DFT results

crystal & space group & theory & result \\
\hline
SrCaCuO$_{2}$Cl$_{2}$ & I4mm, no. 107 & r²SCAN shifted to the HSE06 gap & index of refraction at 589 nm for light polarized perpendicular to the c-axis 2.14; n$_{c}$(589 nm) 1.81 \\
BaTaVO$_{6}$ & P3, no. 143 & r²SCAN shifted to the HSE06 gap & index of refraction at 589 nm for light polarized perpendicular to the c-axis 2.20; n$_{c}$(589 nm) 1.99 \\
Cs$_{2}$Ga$_{3}$(As$_{3}$O$_{10}$)(AsO$_{4}$)$_{2}$ & C2/c, no. 15 & r²SCAN shifted to the HSE06 gap & principal index of refraction at λ = 589 nm with vibration direction 21° from c 1.70; refractive index along the b axis at 589 nm 1.70; index of refraction at 25° to the a-axis for a wavelength of 589 nm 1.73 \\
Rb2Y2PaS6 & C2/m & r²SCAN+rVV10 shifted to the HSE06 gap & refractive index along c* at a wavelength of 589 nm 2.06; refractive index along the b axis at 589 nm 2.55; a-axis refractive index at 589 nm 2.56 \\
BiCu$_{3}$O$_{2}$(SeO$_{3}$)$_{2}$I & Pmmn, no. 59 & r²SCAN+rVV10 shifted to the HSE06 gap & a-axis refractive index at 589 nm 2.39; refractive index along the b axis at 589 nm 2.31; n$_{c}$(589 nm) 2.20 \\
CsLaSiS4 & P21/m & r²SCAN+rVV10 shifted to the HSE06 gap & principal index of refraction at λ = 589 nm with vibration direction 32° from c 2.20; refractive index along the b axis at 589 nm 2.23; index of refraction at 12° to the a-axis for a wavelength of 589 nm 2.27 \\
Na$_{2}$Ni$_{2}$B$_{12}$O$_{21}$ & C2/c, no. 15 & r²SCAN+U shifted to the HSE06 gap & index of refraction at 4° to the a-axis for a wavelength of 589 nm 1.59; refractive index along the b axis at 589 nm 1.61; refractive index at 589 nm nearly normal to the ab plane 1.64 \\
C$_{8}$H$_{6}$Mn$_{2}$O$_{6}$S$_{3}$ & P2$_{1}$/m, no. 11 & r²SCAN+rVV10 shifted to the HSE06 gap & principal index of refraction at λ = 589 nm with vibration direction 33° from c 1.90; refractive index along the b axis at 589 nm 1.94; index of refraction at 57° to the a-axis for a wavelength of 589 nm 1.95 \\
KBaPSe$_{4}$ & Pnma, no. 62 & r²SCAN+rVV10 shifted to the HSE06 gap & a-axis refractive index at 589 nm 2.29; refractive index along the b axis at 589 nm 2.45; n$_{c}$(589 nm) 2.34 \\
Nb$_{3}$SeBr$_{4}$Cl$_{3}$ & P3m1, no. 156 & r²SCAN+rVV10 shifted to the HSE06 gap & index of refraction at 589 nm for light polarized perpendicular to the c-axis 2.39; n$_{c}$(589 nm) 2.58 \\
K2SrSnCl6 & R3 & r²SCAN+rVV10 shifted to the HSE06 gap & index of refraction at 589 nm for light polarized perpendicular to the c-axis 1.79; n$_{c}$(589 nm) 1.77 \\
Ca(PF$_{6}$)F & P-1, no. 2 & r²SCAN shifted to the HSE06 gap & index of refraction at 31° to the b-axis for a wavelength of 589 nm 1.41; n (λ = 589 nm, E nearly ⊥ bc) 1.42; principal index of refraction at λ = 589 nm with vibration direction 46° from c 1.43 \\
Sr2OIF & Cmme & r²SCAN+rVV10 shifted to the HSE06 gap & a-axis refractive index at 589 nm 1.90; refractive index along the b axis at 589 nm 1.83; n$_{c}$(589 nm) 1.89 \\
CaMn$_{2}$Cl$_{6}$ & C2/m, no. 12 & r²SCAN+U+rVV10 shifted to the HSE06 gap & principal index of refraction at λ = 589 nm with vibration direction 20° from c 1.77; index of refraction at 20° to the a-axis for a wavelength of 589 nm 1.80; refractive index along the b axis at 589 nm 1.81 \\
Rb$_{2}$GeAs$_{2}$ & Ibam, no. 72 & r²SCAN+rVV10 shifted to the HSE06 gap & a-axis refractive index at 589 nm 2.81; refractive index along the b axis at 589 nm 2.95; n$_{c}$(589 nm) 3.29 \\
K3NbTe2S2 & Fmm2 & r²SCAN+rVV10 shifted to the HSE06 gap & a-axis refractive index at 589 nm 2.40; refractive index along the b axis at 589 nm 3.05; n$_{c}$(589 nm) 2.53 \\
La$_{3}$UO$_{7}$ & Cmcm, no. 63 & r²SCAN+U shifted to the HSE06 gap & a-axis refractive index at 589 nm 2.08; refractive index along the b axis at 589 nm 2.07; n$_{c}$(589 nm) 2.03 \\
Ca2MgV2O8·2H2O & P-1 & r²SCAN shifted to the HSE06 gap & index of refraction at 19° to the a-axis for a wavelength of 589 nm 1.88; principal index of refraction at λ = 589 nm with vibration direction 45° from c 1.90; index of refraction at 30° to the b-axis for a wavelength of 589 nm 1.95 \\
Eu$_{3}$SbO$_{7}$ & Cmcm, no. 63 & r²SCAN shifted to the HSE06 gap & a-axis refractive index at 589 nm 2.14; refractive index along the b axis at 589 nm 2.09; n$_{c}$(589 nm) 2.07 \\
Cs$_{2}$SiSeS$_{2}$ & C2/m, no. 12 & r²SCAN+rVV10 shifted to the HSE06 gap & refractive index along the b axis at 589 nm 1.92; n (λ = 589 nm, E nearly ⊥ bc) 2.03; principal index of refraction at λ = 589 nm with vibration direction 6° from c 2.06 \\
Cs$_{3}$Tl(SO$_{4}$)$_{2}$ & P-3m1, no. 164 & r²SCAN shifted to the HSE06 gap & index of refraction at 589 nm for light polarized perpendicular to the c-axis 1.67; n$_{c}$(589 nm) 1.68 \\
Mg$_{2}$SBr$_{2}$ & P-3m1, no. 164 & r²SCAN+rVV10 shifted to the HSE06 gap & index of refraction at 589 nm for light polarized perpendicular to the c-axis 2.04; n$_{c}$(589 nm) 2.02 \\
C$_{12}$H$_{12}$N$_{2}$O$_{5}$SZn & P-1, no. 2 & r²SCAN+rVV10 shifted to the HSE06 gap & n (λ = 589 nm, E nearly ⊥ bc) 1.57; index of refraction at 37° to the b-axis for a wavelength of 589 nm 1.95; principal index of refraction at λ = 589 nm with vibration direction 12° from c 2.12 \\
CaNiF5 & C2/c & r²SCAN+U shifted to the HSE06 gap & n$_{c}$(589 nm) 1.51; refractive index along the b axis at 589 nm 1.60; RI (589 nm, ⊥ bc plane) 1.63 \\
BiIn$_{2}$Se$_{4}$ & P4/nnc, no. 126 & r²SCAN shifted to the HSE06 gap+SOC & index of refraction at 589 nm for light polarized perpendicular to the c-axis 3.91; n$_{c}$(589 nm) 3.70 \\
K5LiBi2 & P63/mmc & r²SCAN+rVV10 shifted to the HSE06 gap & index of refraction at 589 nm for light polarized perpendicular to the c-axis 3.11; n$_{c}$(589 nm) 4.18 \\
K$_{3}$Tl$_{2}$RhO$_{6}$ & C2/m, no. 12 & r²SCAN shifted to the HSE06 gap & refractive index along c* at a wavelength of 589 nm 2.14; refractive index along the b axis at 589 nm 2.95; a-axis refractive index at 589 nm 2.96 \\
NaLiU$_{2}$S$_{5}$ & I4/m, no. 87 & r²SCAN shifted to the HSE06 gap & index of refraction at 589 nm for light polarized perpendicular to the c-axis 3.06; n$_{c}$(589 nm) 2.52 \\
C$_{10}$H$_{11}$ClCuN$_{4}$O & P-1, no. 2 & r²SCAN+rVV10 shifted to the HSE06 gap & principal index of refraction at λ = 589 nm with vibration direction 23° from c 1.65; index of refraction at 53° to the b-axis for a wavelength of 589 nm 1.76; index of refraction at 36° to the a-axis for a wavelength of 589 nm 1.95 \\
MnNbO$_{4}$ & C2/m, no. 12 & r²SCAN+U shifted to the HSE06 gap & refractive index at 589 nm nearly normal to the ab plane 2.13; index of refraction at 4° to the a-axis for a wavelength of 589 nm 2.23; refractive index along the b axis at 589 nm 2.47 \\
In$_{2}$TaCl$_{6}$ & I4/mmm, no. 139 & r²SCAN+rVV10 shifted to the HSE06 gap & index of refraction at 589 nm for light polarized perpendicular to the c-axis 2.18; n$_{c}$(589 nm) 2.25 \\
Cs2TlCd2Br7 & I4/mmm & r²SCAN+rVV10 shifted to the HSE06 gap & index of refraction at 589 nm for light polarized perpendicular to the c-axis 1.97; n$_{c}$(589 nm) 1.98 \\